Simulation summary

Compound, Space group, Case, lab value, Functional, Remark, Result
CaPtSiGe2, No. 107, -1.2% biaxial strain in the (110) plane, -, PBEsol, without LO-TO splitting, highest Γ-point phonon frequency 384 cm⁻¹
LiTiRhSn, F-43m, -, -, PET-OMAD-S+D3(BJ) (machine-learned potential), -, bulk elastic modulus 146 GPa
YTi2, R-3m, on the lattice of YSc2, -, PBEsol, -, D(E) averaged from about 0.2 eV below to about 0.2 eV above E_F 1.762 states/eV per atom; ⟨v_F⟩ 1.824 10⁵ m/s; direction-averaged Drude plasma frequency 2.555 eV; unscreened plasma energy in the basal plane 2.758 eV; mean ρ_0 × λ over crystal directions 15.32 10⁻¹⁶ Ω m²; ab-plane ρ × λ 12.88 10⁻¹⁶ Ω m²
barium calcium platinum oxide (BaCaPt2O6), No. 38, -, -, LDA, -, calculated band gap 0.89 eV
cubic V3Si, -, +1.6% uniaxial strain along [111], -, r²SCAN, without LO-TO splitting, highest Γ-point phonon frequency 360 cm⁻¹
intermetallic YZn3Cu2, No. 65, -, -, r2SCAN+rVV10, -, calculated band gap 0.00 eV
intermetallic Na2Rh, No. 225, -, -, optPBE-vdW, -, magnetic moment per atom 0.29 μ_B/atom
indium gallium phosphide (InGa2P3), No. 119, -, -, r²SCAN, without LO-TO splitting, highest Γ-point phonon frequency 365 cm⁻¹
Al5P2Sb2As, No. 1, -, -, evGW@r2SCAN, -, calculated band gap 2.07 eV
rhombohedral WS2, -, at 0.5 GPa, "WS2 (3R, R3m) at ambient pressure: smallest direct gap = 2.06 eV (77 K, A exciton transition energy, exciton binding not added)", GFN1-xTB (tight binding), doubtful: it relaxed to a cell whose proportions differ from the given one's by over 8%, calculated direct band gap 2.136 eV
palladium nickel germanide (PdNiGe), No. 129, -, -, PBEsol+DMFT, -, highest long-lived on-site d-electron moment in the paramagnetic (PM) phase 0.019 μB; maximum short-time (τ = 0) d-shell moment 0.971 μB; quasiparticle mass enhancement 1.135
PtAl4, I4/mmm, -, -, HSE06, -, calculated band gap 0.00 eV
Hf2Ir2BiSb, P-4m2, -, -, PBEsol, -, calculated band gap 0.25 eV
MgCoGe, P4/nmm, "+1.5% biaxial strain in the (001) plane, other dimensions held", -, HSE06, -, "D(E) averaged from about 0.2 eV below to about 0.2 eV above E_F 0.310 states/eV per atom; ΔE vs. the undeformed cell 5.375 meV per atom; average in-plane normal stress (+ tensile, − compressive) 3.636 GPa"
LaIrAl6, P4/mmm, -, -, r²SCAN, -, D(E) averaged from about 0.2 eV below to about 0.2 eV above E_F 0.336 states/eV per atom
inverse Heusler Mn2RuSn, F-43m, -, -, HSE06, -, atomic volume 16.0 Å³ per atom